Computed values

| crystal | symmetry | theory | magnetic moment [μB per atom] |
|---|---|---|---|
| K₁₅Ga₇Al₈O₂₈NH₂F₃ | P1, no. 1 | hybrid DFT (HSE06) | 0.0 |
| PbTlZr₁₂C₆Te₄ | P6̄, no. 174 | DFT (r2SCAN) | 0.0 |
| TaLuPb₂O₆ | P2₁/c, no. 14 | r²SCAN+rVV10 | 0.0 |
| HfP₂S₇ | P6₂22, no. 180 | hybrid DFT (HSE06) | 0.0 |
| Hf3Rh4Si4 | Immm | DFT (r2SCAN) | 0.0 |
| Be2Sn2AsP3 | C2 | DFT (r2SCAN) | 0.0 |
| KSbS₂ | P1, no. 1 | DFT (r2SCAN) | 0.0 |
| Ga₂Ti₃N₂ | R3̄m, no. 166 | DFT (r2SCAN) | 0.0 |
| CrLaN₃ | C2/c, no. 15 | MS2 | 0.0 |
| Ti₃Hf₃N₅ | Cm, no. 8 | DFT (r2SCAN) | 0.0 |
| Na2Cu2MgZnTe4 | P21/m | DFT (r2SCAN) | 0.0 |
| ZnSeO₃ | Pnma, no. 62 | hybrid DFT (HSE06) | 0.0 |
| Tl₂S | P6₃/mmc, no. 194 | r²SCAN+rVV10 | 0.0 |
| Ta₂Hf₇C₆Te₃ | P6₃/mcm, no. 193 | DFT (r2SCAN) | 0.0 |
| ordered Sn₀.₅Ge₀.₅O₂ | Cmmm, no. 65 | B3LYP | 0.0 |
| Na₃SbO | P1̄, no. 2 | DFT (r2SCAN) | 0.0 |